Calculated properties

DFT-HSE06 gives cubic CoNiTiZn(110) (F-43m, No. 216) (slab thickness = 6.1 Å) an average DOS within approximately ±0.2 eV of the Fermi level of 0.548 states/eV per atom.
DFT-PBEsol predicts that rhombohedral C3HfMoTa2 (R3m, No. 160) has an average DOS within approximately ±0.2 eV of the Fermi level of 0.224 states/eV per atom, a polycrystalline shear modulus in the Voigt-Reuss-Hill approximation of 155.1 GPa, a Young's modulus (Voigt–Reuss–Hill average) of 394.1 GPa, an elastic stiffness constant C11 of 503.9 GPa, an elastic stiffness constant C12 of 174.9 GPa and an elastic stiffness constant C13 of 170.2 GPa.
DFT-HSE06 predicts that a (0001) thin film of Co3Nb (thickness ≈ 14 Å, Ir substituted for the outermost Co) has an average DOS within approximately ±0.2 eV of the Fermi level of 0.499 states/eV per atom.
HISS predicts that monoclinic CuMg3Sr (P2_1/m, No. 11) has an average DOS within approximately ±0.2 eV of the Fermi level of 0.436 states/eV per atom.
DFT-HSE06 gives hexagonal CrIr5(10-10) (P-62m, No. 189) (slab thickness = 8.1 Å) an average DOS within approximately ±0.2 eV of the Fermi level of 0.503 states/eV per atom, a spin polarisation near the Fermi level of 32.90 % and a maximum local spin moment of 3.006 μB.
mBEEF gives a (110) thin film of Ga2IrSc (approximately 8 Å thick, indexed in the ordered unit cell, with Hf on the outermost Sc sites) an average DOS within approximately ±0.2 eV of the Fermi level of 0.479 states/eV per atom.
DFT-r2SCAN predicts that orthorhombic BaPdZn2(001) (Cmcm, No. 63) (slab thickness = 11.3 Å) has an average DOS within approximately ±0.2 eV of the Fermi level of 0.463 states/eV per atom.
BEEF-vdW gives tetragonal AlCoMn2(110) (P4mm, No. 99) (slab thickness = 4.0 Å) an average DOS within approximately ±0.2 eV of the Fermi level of 0.914 states/eV per atom and a maximum local spin moment of 3.548 μB.